HfCrGe [Pnma, orthorhombic] by r2SCAN meta-GGA → mean spins with what they induce (Cr) 2.66 μB
GdCu3(OH)6Cl3 [P-3m1, trigonal] by r²SCAN+U → mean spins with what they induce (Gd) 7 μB, mean spins with what they induce (Cu) 1 μB
CsAgCo2Cl6 [C2/c, monoclinic] by r²SCAN+U+rVV10 → mean spins with what they induce (Co) 3 μB
Sr2Co(OH)6 [P21/c, monoclinic] by r²SCAN+U → mean spins with what they induce (Co) 3 μB